Within PBEsol+U, NdIrSi3 in #107 (at the lattice parameters of NdCoSi3) is found to have a magnetic moment per atom of 0.61 μ_B/atom.